{"compound": "Pb2 S6 Sn3 Zn1", "space_group": "C2/m, no. 12", "method": "PBEsol", "volume per atom [Å3/atom]": 23.3}